formula & case & theory & remark & formation energy (against half a free Cl2 molecule) [eV] \\
\hline
CsCl & neutral Cl vacancy, CsCl-type, charge 0, unpaired electrons: 1 & RPA+ on HSE06's orbitals & this method missed its lab check & 4.99 \\